Calculated properties

Within DFT (r2SCAN), CaHg2 in P6/mmm is found to have an electrical resistivity along the a axis at 300 K of 29 μΩ cm and a resistivity parallel to c at 300 K of 18 μΩ cm.
ThCr2Si2-type SrCo2Si2 was studied in DFT (r2SCAN), where its electrical resistivity along the a axis at 300 K equals 18 μΩ cm and its resistivity parallel to c at 300 K equals 12 μΩ cm.
Within DFT (r2SCAN), FeAl6 in Cmcm is found to have an electrical resistivity along the a axis at 300 K of 120 μΩ cm, an electrical resistivity along the b axis at 300 K of 26 μΩ cm and a resistivity parallel to c at 300 K of 38 μΩ cm.
LaRh2Sn2 in P4/nmm was studied in PBEsol + spin-orbit coupling, where its electrical resistivity along the a axis at 300 K equals 36 μΩ cm and its resistivity parallel to c at 300 K equals 130 μΩ cm.
HoTe3 in Cmcm was studied in DFT (r2SCAN), where its electrical resistivity along the a axis at 300 K equals 21 μΩ cm, its electrical resistivity along the b axis at 300 K equals 4100 μΩ cm and its resistivity parallel to c at 300 K equals 19 μΩ cm.
Within DFT (r2SCAN), SrSn in Cmcm is found to have an electrical resistivity along the a axis at 300 K of 41 μΩ cm, an electrical resistivity along the b axis at 300 K of 100 μΩ cm and a resistivity parallel to c at 300 K of 32 μΩ cm.
Within DFT (r2SCAN), YMgZn in P-62m is found to have an electrical resistivity along the a axis at 300 K of 80 μΩ cm and a resistivity parallel to c at 300 K of 25 μΩ cm.
ZrTi2Ni9 in R-3m was studied in DFT (r2SCAN), where its electrical resistivity along the a axis at 300 K equals 25 μΩ cm and its resistivity parallel to c at 300 K equals 19 μΩ cm.
Within DFT (r2SCAN), CaSn in Cmcm is found to have an electrical resistivity along the a axis at 300 K of 33 μΩ cm, an electrical resistivity along the b axis at 300 K of 66 μΩ cm and a resistivity parallel to c at 300 K of 33 μΩ cm.
YPtSn in P-62m was studied in PBEsol + spin-orbit coupling, where its electrical resistivity along the a axis at 300 K equals 54 μΩ cm and its resistivity parallel to c at 300 K equals 20 μΩ cm.
Within DFT (r2SCAN), ZrCuSn2 in P4/nmm is found to have an electrical resistivity along the a axis at 300 K of 24 μΩ cm and a resistivity parallel to c at 300 K of 48 μΩ cm.
Within DFT-PBEsol, Fe2Si in P-3m1 is found to have an electrical resistivity along the a axis at 300 K of 17 μΩ cm and a resistivity parallel to c at 300 K of 390 μΩ cm.
LaPt in Cmcm was studied in PBEsol + spin-orbit coupling, where its electrical resistivity along the a axis at 300 K equals 19 μΩ cm, its electrical resistivity along the b axis at 300 K equals 28 μΩ cm and its resistivity parallel to c at 300 K equals 14 μΩ cm.
Within PBEsol + spin-orbit coupling, ordered W0.5Mo0.5 in Cmmm is found to have an electrical resistivity along the a axis at 300 K of 5.6 μΩ cm, an electrical resistivity along the b axis at 300 K of 5.6 μΩ cm and a resistivity parallel to c at 300 K of 5.7 μΩ cm.
Within PBEsol + spin-orbit coupling, Ta4WMo in P4/mmm is found to have an electrical resistivity along the a axis at 300 K of 9.7 μΩ cm and a resistivity parallel to c at 300 K of 19 μΩ cm.
Within DFT-PBEsol, Mn3NiN antiperovskite is found to have an electrical resistivity along the a axis at 300 K of 140 μΩ cm and a resistivity parallel to c at 300 K of 360 μΩ cm.